Computed values

- bare Cu(111), reaction Mn(EtCp)2 → Mn(EtCp)* + EtCp* (Mn(EtCp)2 = bis(ethylcyclopentadienyl)manganese), 0.88 nm² cell: rev-vdW-DF2//r2SCAN+rVV10 (remark: not checked against measurements; the gas's spin state is unsure) reaction energy from the separated reactants to the adsorbed products -2.18 eV
- clean (111) surface of platinum, reaction C4H9S* + H2O → BuSH + OH* at a full inhibitor layer of butanethiol (bound by BuSH → C4H9S* + ½ H2; 5.4 per nm²), 1.67 nm² cell, gas at 10 Pa: transition-state theory on optB88-vdW//r2SCAN+rVV10 (remark: r2SCAN+rVV10 missed its lab check on layers' densities and losses; the loss may only thin the layer; the reference surface relaxed to a lower form) log₁₀ of the net reaction rate per surface site (s⁻¹) at 150 °C, side reactions ignored -17.6, log₁₀ of the net reaction rate per surface site (s⁻¹) at 250 °C, side reactions ignored -14.1, log₁₀ of the net reaction rate per surface site (s⁻¹) at 350 °C, side reactions ignored -11.7, log₁₀ of the net reaction rate per surface site (s⁻¹) at 450 °C, side reactions ignored -9.9
- bare TiN(100), reaction [C7H8N]* + MoO2Cl2 → Cl* + [C7H8N]MoO2Cl at a full inhibitor layer of p-toluidine (bound by toluidine → C7H8N* + ½ H2; 5.6 per nm²), 1.78 nm² cell, gas at 10 Pa: transition-state theory on rev-vdW-DF2//r2SCAN+rVV10 (remark: not checked against measurements; from a constrained structure, not a true saddle; other bonds change too; the final products' energy is unknown; the top may be a constrained point on the way into the layer; with estimated vibrations) log₁₀ of the net reaction rate per surface site (s⁻¹) at 250 °C, side reactions ignored -49.0, log₁₀ of the net reaction rate per surface site (s⁻¹) at 400 °C, side reactions ignored -38.5, log₁₀ of the net reaction rate per surface site (s⁻¹) at 550 °C, side reactions ignored -31.8
- SiOCH, modeled as methylated amorphous SiO2 with 2.8 Si-CH3 and 1.4 OH per nm², dimethylamine adsorbed on a full inhibitor layer of (dimethylamino)trimethylsilane (bound by SiMe3(NMe2) + H* → SiC3H9* + C2H7N; 0.7 per nm²), 1.45 nm² cell: r2SCAN+rVV10 (remark: one patch of a glass that a learned potential made; the slab may have a lower form) closest-contact distance r_min from adsorbate H to surface H 2.19 Å, net QTAIM (Bader) charge of the adsorbed species 0.01 e
- a-HfO2 (6.7 OH/nm²), reaction CoCp(CO)2 → Co(C5H5)(CO)* + CO (CoCp(CO)2 = dicarbonyl(cyclopentadienyl)cobalt), 1.19 nm² cell, gas at 10 Pa: transition-state theory on ωB97M-V//r2SCAN+rVV10 (remark: r2SCAN+rVV10 missed its lab check on sticking probabilities; a higher saddle may lie on the way; one patch of a glass that a learned potential made; other bonds change too; the saddle may be that of another motion) log₁₀ of the net reaction rate per surface site (s⁻¹) at 150 °C, side reactions ignored -3.6, log₁₀ of the net reaction rate per surface site (s⁻¹) at 250 °C, side reactions ignored -3.1, log₁₀ of the net reaction rate per surface site (s⁻¹) at 350 °C, side reactions ignored -2.7, log₁₀ of the net reaction rate per surface site (s⁻¹) at 450 °C, side reactions ignored -2.4
- clean (0001) surface of ruthenium, reaction [C5H6O2]H* + Hf(NEtMe)4 → [C5H6O2]Hf(NEtMe)3* + HNEtMe (Hf(NEtMe)4 = tetrakis(ethylmethylamido)hafnium) at a full inhibitor layer of acetylacetone (enol) (bound by Hacac → C5H7O2* + ½ H2; 2.5 per nm²), 1.57 nm² cell, gas at 10 Pa: transition-state theory on r2SCAN+rVV10 (remark: not checked against measurements; with estimated vibrations) log10 of the attempt frequency for desorption of the volatile product in s⁻¹ at 250 °C 20.3, log10[k_des(product) (s⁻¹)] at 250 °C 11.4
- clean (110) surface of tungsten, reaction Hf(NMe2)4 → C8H23HfN4* + H* (by C-H scission; Hf(NMe2)4 = tetrakis(dimethylamido)hafnium) at a full inhibitor layer of hexanethiol (bound by HexSH → C6H13S* + ½ H2; 6.1 per nm²), 1.48 nm² cell, gas at 10 Pa: transition-state theory on optB88-vdW//r2SCAN+rVV10 (remark: not checked against measurements; from a constrained structure, not a true saddle; the inhibitors move aside, over an unknown barrier; with estimated vibrations) lg(k/s⁻¹) for the reaction starting from the adsorbed state, 250 °C -99.3
- Si-H/NH-terminated β-Si3N4(0001) (6.0 and 6.0 nm⁻², respectively), reaction Si-H* + MoCl5 → Si-Cl* + MoHCl4, 1.50 nm² cell: r2SCAN+rVV10 (remark: not checked against measurements) reaction energy from the separated reactants to the adsorbed products -0.80 eV, overall energy change of reaction from isolated reactants to isolated products -0.32 eV, product desorption energy 0.48 eV